Crystal & Case & Functional & Remark & Optical (vertical) transition level ε_opt(-1→0) with respect to the valence band maximum of amorphous La2O3 [eV] & E_relax after vertical transition (-1 → 0) [eV] & Offset ΔQ of the potential energy minima in the configuration coordinate diagram, 0/-1 [amu^½ Å] \\
\hline
interstitial H near the interface of amorphous La2O3 on amorphous HfO2 & 0.1 Å into the amorphous La2O3 from interface 1, bonded to 1 O at charge +1, bonded to 1 Hf + 2 La at charge -1 & hybrid DFT (HSE06) & one site in one model; a metastable level; the H stays a proton, with its electrons on the stack's own atoms; this method missed its lab check; includes rebonding & -0.06 & 2.07 & 10.8 \\